Calculated properties

acid hydrolysis of the Si–N bond in the silicon nitride cluster model SiF3-NHSiF3 by H3O⁺ in aqueous solution, plus 3 explicit H2O, etchant conc. 1 M, proceeding associatively
functional: PBE0-D3(BJ)/SMD//B3LYP-D4
remark: this method missed its lab check; the change with temperature is unreliable; probably too high, as the hydronium must stay beside the bond; ωB97M-V's Si-N barriers are far below those from measured etch rates
decadic logarithm of the Eyring–Polanyi rate per bond in s⁻¹ at 80 °C with etchant at 1 mol dm⁻³: 4.4
decadic logarithm of the Eyring–Polanyi rate per bond in s⁻¹ at 160 °C with etchant at 1 mol dm⁻³: 4.1

the aqueous cleavage of the Si-N bond of Si(NHSiH3)(OH)2-NHSiH3 (a cluster model of silicon nitride) by two HF, 3 further explicit waters, etchant at 1 mol/L, its parts already together, associative path
functional: PBE0-D3(BJ)/SMD//B3LYP-D4
remark: this method missed its lab check; the change with temperature is unreliable; ωB97M-V's Si-N barriers are far below those from measured etch rates
base-10 logarithm of the per-bond Eyring rate in s⁻¹ at 80 °C and a pre-associated etchant concentration of 1 mol L⁻¹: 4.0

InCl2(H2O)-NHIn(OH)2(H2O) + H2O2(aq) In-N bond-cleavage step without O-O scission, on a cluster model of InN, 1 M etchant, 3 more waters treated explicitly, bond from the metal to the incoming group forms first
functional: PBE0-D3(BJ)/SMD//B3LYP-D4
remark: this method missed its lab check; the change with temperature is unreliable; the metal has fewer neighbors than in many solids, so may react far more easily than its film; the metal may hold too few waters; ωB97M-V's barriers on metals are below measured ones; forms with a further bridge, which can be much lower, were left out
decadic logarithm of the Eyring–Polanyi rate per bond in s⁻¹ at 80 °C with etchant at 1 mol dm⁻³: 3.1

Si nitride Si-N scission by HF (Si(NH2)2(OH)-NHSiH3 cluster, aqueous phase), plus 6 explicit H2O, etchant conc. 1 M, proceeding associatively
functional: r2SCAN-D4/SMD//B3LYP-D4
remark: this method missed its lab check; the change with temperature is unreliable; probably overstates the barrier, as another protonated group would leave first; ωB97M-V's Si-N barriers are far below those from measured etch rates
decadic logarithm of the Eyring–Polanyi rate per bond in s⁻¹ at 80 °C with etchant at 1 mol dm⁻³: 7.1

aqueous oxidation of the Si-As bond of SiH2(OH)-AsH2 (a cluster model of arsenic-doped silicon) by H2O2 with HCl, nonconcerted oxidation, 3 additional explicit H₂O, 1 M preformed etchant complex
functional: PBE0-D3(BJ)/SMD//B3LYP-D4
remark: this method missed its lab check; the change with temperature is unreliable
base-10 logarithm of the per-bond Eyring rate in s⁻¹ at 80 °C and a pre-associated etchant concentration of 1 mol L⁻¹: 0.1

aqueous cleavage of the Si-O bond of Si(OH)-O at a corner of the cube Si8O12, whose other corners bear H (a cluster model of SiO2) by F⁻, plus 3 explicit H2O, etchant conc. 1 M, proceeding associatively
functional: PBE0-D3(BJ)/SMD//B3LYP-D4
remark: this method missed its lab check; the change with temperature is unreliable
decadic logarithm of the Eyring–Polanyi rate per bond in s⁻¹ at 80 °C with etchant at 1 mol dm⁻³: 1.0

wet-etch step in which aqueous HF2⁻ breaks the W-O bond of the WO3 cluster model WO2(OH)-OWO2OH, 1 M etchant, 3 more waters treated explicitly, bond from the metal to the incoming group forms first
functional: r2SCAN-D4/SMD//B3LYP-D4
remark: this method missed its lab check; the change with temperature is unreliable; the metal has fewer neighbors than in many solids, so may react far more easily than its film; the metal may hold too few waters; ωB97M-V's barriers on metals are below measured ones; forms with a further bridge, which can be much lower, were left out
decadic logarithm of the Eyring–Polanyi rate per bond in s⁻¹ at 80 °C with etchant at 1 mol dm⁻³: 5.1

aqueous cleavage of the Si-Ge bond of Si(OH)2-Ge on an edge of a ten-atom cage cut from silicon and capped with H, as on a (100) face, with Si elsewhere (a cluster model of SiGe) by F⁻, plus 3 explicit H2O, etchant conc. 1 M, proceeding associatively
functional: ωB97M-V/C-PCM//B3LYP-D4
remark: this method missed its lab check; the change with temperature is unreliable; ωB97M-V's barriers for Ge and SiGe are far above those from measured etch rates
decadic logarithm of the Eyring–Polanyi rate per bond in s⁻¹ at 80 °C with etchant at 1 mol dm⁻³: 7.0

aqueous cleavage of the Ge-Ge bond of Ge(OH)2-Ge on an edge of a ten-atom cage cut from germanium and capped with H, as on a (100) face (a cluster model of germanium) by HF2⁻, plus 3 explicit H2O, etchant conc. 1 M, proceeding associatively
functional: r2SCAN-D4/SMD//B3LYP-D4
remark: this method missed its lab check; the change with temperature is unreliable; ωB97M-V's barriers for Ge and SiGe are far above those from measured etch rates
decadic logarithm of the Eyring–Polanyi rate per bond in s⁻¹ at 80 °C with etchant at 1 mol dm⁻³: -3.2

the aqueous cleavage of the Ge-Si bond of Ge(SiH3)(OH)2-SiH3 (a cluster model of SiGe) by HF, 2 further explicit waters, etchant at 1 mol/L, direct path with no adduct
functional: PBE0-D3(BJ)/SMD//B3LYP-D4
remark: this method missed its lab check; the change with temperature is unreliable; ωB97M-V's barriers for Ge and SiGe are far above those from measured etch rates
decadic logarithm of the Eyring–Polanyi rate per bond in s⁻¹ at 80 °C with etchant at 1 mol dm⁻³: -11.8

Si–N bond cleavage in Si(CH2SiH3)(OH)2-NHSiH3 (a cluster model of SiCN) by aqueous F⁻ in the presence of NH4⁺, microsolvated by 3 additional H2O, c(preassociated etchant) = 1 mol/L, associative path
functional: LC-ωPBE-D3(BJ)/SMD//B3LYP-D4
remark: this method missed its lab check; the change with temperature is unreliable; ωB97M-V's Si-N barriers are far below those from measured etch rates
base-10 logarithm of the per-bond Eyring rate in s⁻¹ at 80 °C and a pre-associated etchant concentration of 1 mol L⁻¹: 2.9

acid hydrolysis of the Si–Si bond in the silicon cluster model SiF3-SiH3 by H3O⁺ in aqueous solution, plus 3 explicit H2O, etchant conc. 1 M, proceeding associatively
functional: ωB97M-V/C-PCM//B3LYP-D4
remark: this method missed its lab check; the change with temperature is unreliable; probably too high, as the hydronium must stay beside the bond
decadic logarithm of the Eyring–Polanyi rate per bond in s⁻¹ at 80 °C with etchant at 1 mol dm⁻³: -18.9
decadic logarithm of the Eyring–Polanyi rate per bond in s⁻¹ at 160 °C with etchant at 1 mol dm⁻³: -14.9